Computed values

With EAM (force field), we obtain for Pd₃Au [I4/mmm] (at 2 GPa) a lowest optical phonon frequency at Γ (imaginary shown as negative) of 116.7 1/cm.

Calculations on TiSi₂C₃ [P3m1] (ε = -3% along [0001], all other strain components zero) with DFT (r2SCAN) yield a ⟨dNN⟩ of 1.883 Å, a shortest C–neighbor distance in the first coordination shell of 1.844 Å and a d_max from C to its first coordination shell of 2.030 Å.